- amorphous In-Ga oxide (In:Ga = 1:5), Ga atom (bonded to 5 O; 2.33 Å from the defect) at interstitial H (charge -1; as a hydroxyl; nearest metals Ga at 2.3 Å, Ga at 2.8 Å, Ga at 2.8 Å, Ga at 2.8 Å and Ga at 3.2 Å): r2SCAN meta-GGA (remark: not checked against measurements; a learned potential made the glass; the structure isn't a minimum in HSE06; metals trap two of the electrons, and in HSE06 such forms are almost never as stable as charge +1; without the cell's charged background, about 0.2 eV higher per unit of positive charge; with the core hole its sign may differ) initial-state Ga 1s binding energy relative to the average for gallium in the defect-free film 0.39 eV, initial-state Ga 1s core-level binding energy shift relative to the same atom in the defect-free structure 0.10 eV
- amorphous In-Ga-Zn oxide (In:Ga:Zn = 1:4:1), Ga atom (bonded to 4 O; 3.06 Å from the defect) at an O vacancy (charge +2; the missing O was bonded to 2 In and 1 Ga; nearest metals In at 2.3 Å, Ga at 2.7 Å, In at 2.8 Å, Ga at 3.1 Å and Ga at 3.3 Å): r2SCAN meta-GGA (remark: not checked against measurements; a learned potential made the glass; without the cell's charged background, about 0.2 eV higher per unit of positive charge; with the core hole its sign may differ) initial-state Ga 1s binding energy relative to the average for gallium in the defect-free film 0.13 eV, initial-state Ga 1s core-level binding energy shift relative to the same atom in the defect-free structure 0.19 eV
- amorphous oxide of Ga and Zn in the atomic ratio 5:1, Ga atom (bonded to 4 O; 2.74 Å from the defect) at an O vacancy (charge +2; the missing O was bonded to 3 Ga; nearest metals Ga at 2.1 Å, Ga at 2.6 Å, Ga at 2.7 Å, Ga at 2.9 Å and Ga at 3.8 Å): r2SCAN meta-GGA (remark: not checked against measurements; a learned potential made the glass; includes a lasting rearrangement of the glass; without the cell's charged background, about 0.2 eV higher per unit of positive charge; with the core hole its sign may differ) initial-state Ga 1s binding energy relative to the average for gallium in the defect-free film -0.11 eV, initial-state Ga 1s core-level binding energy shift relative to the same atom in the defect-free structure 0.18 eV
- amorphous oxide of Ga and Zn in the atomic ratio 2:1, Ga atom (bonded to 4 O; 3.49 Å from the defect) at interstitial H (charge -1; as a hydroxyl; nearest metals Ga at 2.3 Å, Zn at 2.5 Å, Ga at 2.7 Å, Zn at 2.8 Å and Ga at 2.9 Å): r2SCAN meta-GGA (remark: not checked against measurements; a learned potential made the glass; metals trap two of the electrons; without the cell's charged background, about 0.2 eV higher per unit of positive charge; with the core hole its sign may differ) initial-state Ga 1s binding energy relative to the average for gallium in the defect-free film -0.30 eV, initial-state Ga 1s core-level binding energy shift relative to the same atom in the defect-free structure -0.19 eV
- amorphous In-Ga oxide (In:Ga = 1:2), Ga atom (bonded to 4 O; 3.74 Å from the defect) at interstitial H (charge +1; as a hydroxyl; nearest metals Ga at 2.5 Å, In at 2.9 Å, In at 2.9 Å, Ga at 3.0 Å and Ga at 3.2 Å): r2SCAN meta-GGA (remark: not checked against measurements; a learned potential made the glass; the structure isn't a minimum in HSE06; without the cell's charged background, about 0.2 eV higher per unit of positive charge; with the core hole its sign may differ) initial-state Ga 1s binding energy relative to the average for gallium in the defect-free film 0.39 eV, initial-state Ga 1s core-level binding energy shift relative to the same atom in the defect-free structure 0.04 eV
- amorphous In-Ga-Zn oxide (In:Ga:Zn = 3:2:1), Ga atom (with a share of the trapped electrons; neighbours O at 1.86, 1.89 and 1.92 Å; nearest metal In at 2.62 Å; 2.09 Å from the defect) at an O vacancy holding one H (charge -1; as H on metal; the missing O was bonded to 2 In, 1 Ga and 1 Zn; nearest metals Ga at 2.1 Å, In at 2.1 Å, Zn at 2.5 Å, In at 2.5 Å and In at 3.6 Å): r2SCAN meta-GGA (remark: not checked against measurements; a learned potential made the glass; metals trap two of the electrons, and in HSE06 such forms are almost never as stable as charge +1; includes a lasting rearrangement of the glass; without the cell's charged background, about 0.2 eV higher per unit of positive charge; with the core hole its sign may differ) initial-state Ga 1s binding energy relative to the average for gallium in the defect-free film 0.28 eV, initial-state Ga 1s core-level binding energy shift relative to the same atom in the defect-free structure 0.36 eV
- Ga2O3 with an amorphous structure, Ga atom (bonded to 4 O; 3.73 Å from the defect) at interstitial H (charge -1; as a hydroxyl; nearest metals Ga at 2.4 Å, Ga at 2.4 Å, Ga at 2.9 Å, Ga at 3.3 Å and Ga at 3.4 Å): r2SCAN meta-GGA (remark: not checked against measurements; a learned potential made the glass; metals trap two of the electrons; includes a lasting rearrangement of the glass; without the cell's charged background, about 0.2 eV higher per unit of positive charge; with the core hole its sign may differ) initial-state Ga 1s binding energy relative to the average for gallium in the defect-free film 0.33 eV, initial-state Ga 1s core-level binding energy shift relative to the same atom in the defect-free structure -0.10 eV
- a-InGaZnO (In:Ga:Zn = 2:3:1), Ga atom (bonded to 4 O; 3.42 Å from the defect) at an O vacancy (charge +2; the missing O was bonded to 1 In, 2 Ga and 1 Zn; nearest metals In at 2.0 Å, Ga at 2.0 Å, Zn at 2.2 Å, Ga at 2.4 Å and Ga at 3.4 Å): r2SCAN meta-GGA (remark: not checked against measurements; a learned potential made the glass; includes a lasting rearrangement of the glass; without the cell's charged background, about 0.2 eV higher per unit of positive charge; with the core hole its sign may differ) initial-state Ga 1s binding energy relative to the average for gallium in the defect-free film -0.42 eV, initial-state Ga 1s core-level binding energy shift relative to the same atom in the defect-free structure -0.32 eV